Calculated properties

## C occupying one Si site near the interface between (11-20)-oriented 4H-SiC and its SiO2 overlayer, 2.1 Å into the amorphous SiO2 from interface 2, at a site bonded to 4 O
DFT-r2SCAN results
remark: one site in one model; not converged with the cell's size; the same calculation in HSE06 missed its lab check
ε(+2/+1) − E_VBM, 4H-SiC: 0.02 eV